{"formula": "Sr2CaSnSe4", "sg": "P2/m", "xc": "HSE06", "calculated direct gap Eg^dir [eV]": 2.40, "calculated SOC-corrected band gap [eV]": 2.28, "calculated smallest same-k valence-to-conduction gap with SOC [eV]": 2.35}
{"formula": "RbAuBr6 (rubidium gold bromide)", "sg": "No. 2", "xc": "r2SCAN+SOC", "r2SCAN band gap with spin-orbit coupling [eV]": 1.30}
{"formula": "ZnMnO(AsO4)", "sg": "No. 62", "xc": "r2SCAN+U", "compression modulus [GPa]": 68}
{"formula": "Cu8AuAl2", "sg": "C2/m", "xc": "r²SCAN", "unscreened Drude plasma frequency ħω_p [eV]": 7.17, "lowest unscreened intraband plasma energy over electric-field directions [eV]": 6.86, "ħω of the lowest plasmon [eV]": 11.16, "−ε′/ε″ (633 nm)": 2.1, "solar energy absorption of an opaque layer [%]": 21, "luminous transmittance of a 10 nm thick film [%]": 41}